DFT results

At the PBEsol level, LiAlSe2 (space group I-42d) (-1.6% uniaxial strain along [100]) shows an average volume per atom of 23.0 Å³/atom.

At the PBEsol level, Ag5Au3 (space group P2/m, No. 10) shows an electronic density of states near the Fermi level (within about 0.2 eV) of 0.255 states/eV per atom, a Voigt–Reuss–Hill shear modulus of 34.92 GPa, a Young's modulus (Voigt–Reuss–Hill average) of 96.67 GPa, an isotropic Poisson ratio (VRH) of 0.384, an aggregate compressional wave velocity VP of 3.644 km s⁻¹ and a speed of sound (shear waves, polycrystal) of 1.579 km s⁻¹.

At the r2SCAN level, Nb11Ta (space group Cmmm, No. 65) (at a pressure of 6 GPa) shows a computed band gap of 0.00 eV.

According to r2SCAN+D3(BJ), V3ZrS8 (space group R-3m, No. 166) (constrained to the Hf3ZrS8 lattice) has a net magnetic moment μ of 0.25 μB/atom.

According to PET-MAD-S 1.6 (machine-learned potential), Ga2AlAsSe3 (space group Cm) has a lowest zone-center optical phonon frequency (negative if imaginary) of 51.90 1/cm.

At the r2SCAN+D3(BJ) level, C40H60N2O6 (space group P-1) (at 4 GPa) (remark: doubtful: the cell isn't fully relaxed; without LO-TO splitting) shows a highest optical phonon frequency at Γ of 3275 1/cm.

According to LDA, BiSeI (space group P21/m, No. 11) (-1% (100) biaxial strain) has a CBM effective mass of 0.22 m_e.

According to r2SCAN, Co3CuAl2 (space group P3m1, No. 156) (at a pressure of 4.5 GPa) has an electronic density of states near the Fermi level (within about 0.2 eV) of 0.587 states/eV per atom, a spin polarization near EF of -42.70 % and a maximum spin magnetic moment on a single atom of 1.690 μB.